Within DFT-HSE06, monoclinic P21/c ZrO2 co-doped with La (6.25%) and Nb (6.25%) on the cation sublattice (0 GPa, Zr28La2Nb2O64 quasirandom supercell, single configuration) (remark: not checked against measurements) is found to have a mean high-frequency relative permittivity of 4.56.
tetragonal P42/nmc HfO2 with Si substituting 6.25% of the cations (film constrained in plane to the (111) net of the polar phase, biaxially strained by -3%, own lowest-energy orientation, alloy modeled by one Hf30Si2O64 SQS) was studied in DFT (LDA) (remark: not checked against measurements; the tetragonal cell is distorted, and is tetragonal only on average), where its mean high-frequency relative permittivity equals 4.98.
Within r²SCAN+rVV10, Pca21-phase Hf0.5Zr0.5O2 doped with 12.5% La and 6.25% Ge (cation-site basis) and containing 3.12% compensating O vacancies (O-site basis) (0 GPa, Hf13Zr13La4Ge2O62 quasirandom supercell, single configuration) (remark: not checked against measurements) is found to have a mean high-frequency relative permittivity of 4.74.
Within DFT-r2SCAN, Al+Ta co-substituted HfO2 with the tetragonal P42/nmc structure (cation-site fractions: 6.25% Al, 6.25% Ta) (film constrained in plane to the (001) net of the polar phase, biaxially strained by 0%, own lowest-energy orientation, alloy modeled by one Hf28Al2Ta2O64 SQS) (remark: not checked against measurements; the tetragonal cell is distorted, and is tetragonal only on average) is found to have a mean high-frequency relative permittivity of 4.60.